DFT results

With SCAN, we obtain for MoReSSe3 (P3m1) (remark: doubtful: it includes the strain energy of another functional's geometry) an enthalpy of formation of -0.40 eV per atom.